| Crystal | System | Functional | min. bond length (Sb-Cl) [Å] | Greatest distance from Sb to a bonded Cl atom [Å] | Sb–O(H2O) bond length [Å] |
|---|---|---|---|---|---|
| aqueous [SbCl4(H2O)]⁻ | distorted square pyramidal, singlet | B3LYP-D4/C-PCM with no outer waters | 2.447 | 2.661 | 2.708 |